Computed values

ZnInGaO4 (indium gallium zinc oxide) [R3m], Ge_Ga defect, ordered approximant, 1e20 defects/cc, each with charge +1, excl. free-carrier scattering, directional avg. by r2SCAN + T-matrix and Boltzmann transport (remark: this method missed its lab check on dopants that give free carriers; the real, disordered material conducts heat much less well) => lattice thermal conductivity at 300 K (with only the defect's mass change) 24.8 W/(m K)